Simulation summary

compound, symmetry, case, method, remark, ionisation energy [eV]
CaZrO3, -, "(010) film, about 10 Å thick (on the ordered crystal's own axes), with Sr for the outermost Ca", mBEEF, -, 2.7
ordered In₀.₅Ga₀.₅F₃, "R3̄, no. 148", "(112̄0)-oriented surface, d_slab = 10.3 Å", r2SCAN+D3(BJ)-ATM, -, 10.1
CdMgSSe, "Pmn2₁, no. 31", "(100)-oriented surface, d_slab = 4.2 Å", hybrid DFT (HSE06), -, 6.8
double perovskite PtLa₂MgO₆, -, "(010)-oriented surface, d_slab = 8.5 Å", EV93, -, 4.5
TlThTe₂Br, "P2₁/m, no. 11", "(010)-oriented surface, d_slab = 8.9 Å", DFT (PBEsol), -, 5.2
AlNiS₂, "I4̄2d, no. 122", "(110)-oriented surface, d_slab = 3.7 Å", mBEEF, -, 5.5
Pt₃SnS₈, "P2/m, no. 10", "nanosheet, thickness 1 layer", r2SCAN+D3(BJ), -, 6.4
GeSi₂, "I4₁/amd, no. 141", "(001)-oriented surface, hydrogen-terminated film, 12.4 Å thick", hybrid DFT (HSE06), -, 5.2
AuSrAs, "P6₃/mmc, no. 194", "(112̄0)-oriented surface, d_slab = 8.9 Å", hybrid DFT (HSE06), -, 4.0
Pt₂ZrSe₅Te, "Cm, no. 8", "nanosheet, 2 ML", HSEsol, doubtful, 5.4
ZrS₂, -, "Se dopant on a S site in a sheet, with 2.08% selenium", hybrid DFT (HSE06), -, 7.1
TlSe-type InGaSe2, I4/mcm, "(100) surface, 4.1 Å film", r2SCAN+SOC, -, 5.6